Simulation summary

SnGeSi10 (P1) by GFN1-xTB (tight binding) → calculated max. energy gap near EF 0.294 eV, calculated energy of the lowest unoccupied state relative to the highest occupied state 0.294 eV
BiLiCl4 (C2/m), 2D sheet, 1 ML by PBE+D3(BJ) → calculated bandgap energy 2.92 eV
Cr3Si-type OsMo3, neutral antisite Os on the Mo sublattice (Os_Mo), Mo-rich case, periodic cell with 32 atoms by SevenNet-0 (machine-learned potential) → energy of formation 0.88 eV
CoFeB2 (Pmc21), (010) face, slab thickness = 11.7 Å by DFT-PBEsol → surface formation energy 3.50 J m⁻²
LaAsI6 (R3) by PET-OMat-S+D3(BJ) (machine-learned potential) → formation energy -1.16 eV/atom
C54 TiSi2 (Fddd), Mo-on-Ti substitution (Mo_Ti), 1 out of 12 by DFT-PBEsol → length of lattice vector a 4.751 Å, unit-cell edge length b 8.165 Å, cell length c 8.492 Å, average distance from the dopant site to its 10 nearest neighbors 2.658 Å, change in average atomic volume -0.466 %
Ga2AlPAs2 (Imm2) by DFT-PBE (remark: doubtful) → average electronic part of the relative permittivity 11.80, long-wavelength index of refraction (isotropic average) 3.436
NiCu (C2/m), (100) surface, 4.0 Å film by DFT-PBEsol → mean nearest-neighbour (NN) spacing 2.422 Å, slab thickness between the outermost nuclei 2.085 Å, separation of the closest pair of atoms 2.368 Å
NbMoWS6 (P1), sheet, 1 layer by PBE+D3(BJ) → cleavage energy 0.61 J m⁻²
naquite (FeSi), Co-on-Fe substitution (Co_Fe), 6.25% Co doping by DFT-PBEsol (remark: doubtful) → total magnetic moment per cell 0.996 Bohr magnetons
GaInSb2 (P3m1), (11-20) face, slab thickness = 11.1 Å by DFT (LDA) → surface formation energy 0.50 J m⁻²
Al2SeS (R3m), 2D sheet, 1 ML by DFT (LDA) → calculated bandgap energy 1.99 eV